| compound | space group | case | theory | remark | result |
|---|---|---|---|---|---|
| Hf2Se3Te | C2/m | - | OFR2 | - | density of states within about 0.4 eV of the Fermi level 0.142 states/eV per atom |
| LaGa | Cmcm | - | r²SCAN | - | density of states within about 0.4 eV of the Fermi level 0.553 states/eV per atom; shear modulus (Hill average) 34.68 GPa; Young's modulus (Hill average) 86.96 GPa; Poisson's ratio (Hill average) 0.254; longitudinal speed of sound in a polycrystal 3.925 km/s; transverse speed of sound in a polycrystal 2.255 km/s |
| La3IrPd2Sn3 | P-62m | neutral Sn self-interstitial, 27 atoms/cell | HSE | - | density of states within about 0.4 eV of the Fermi level 0.244 states/eV per atom |
| Hf5Te4 | I4/m | Mn substituting for Hf (13-fold site), 1 in 15 | MVS | - | density of states within about 0.4 eV of the Fermi level 0.571 states/eV per atom; spin polarisation near the Fermi level 2.82 %; net spin moment of the cell 3.128 μB; largest spin moment on one atom 4.036 μB |
| ZrS | P4/nmm | - | rMS-RPBEl | - | density of states within about 0.4 eV of the Fermi level 0.601 states/eV per atom |
| Sr2MgPd4Sb3 | P-4m2 | neutral Sb vacancy (4-fold site), 30 atoms/cell | r2SCAN+SOC | doubtful: the cell's symmetry or starting geometry may have kept it from a lower structure | density of states within about 0.4 eV of the Fermi level 0.492 states/eV per atom |
| Y3Ir2In4 | P-6 | Au-for-Ir substitution (next to 3 In and 6 Y), 8.33% Au-doped | HISS | - | density of states within about 0.4 eV of the Fermi level 0.397 states/eV per atom |
| Sc4InS2 | Cmcm | neutral In vacancy, 28 atoms/cell | r²SCAN | - | density of states within about 0.4 eV of the Fermi level 0.653 states/eV per atom |